crystal & space group & theory & average Bader volume of Na [Å³] & average Bader volume of Pa [Å³] & average Bader volume of Pu [Å³] & average Bader volume of Te [Å³] \\
\hline
PuPa$_{2}$Na$_{3}$Te$_{6}$ & C2/m & r²SCAN+rVV10 & 10.0 & 24.2 & 23.9 & 46.4 \\